Simulation summary

MgSc2GeO6 (P-3m1), -1.6% biaxial strain in the (0001) plane / r2SCAN / strain energy: 4.202 meV/atom / mean in-plane stress σ_∥ (positive = tensile): -3.629 GPa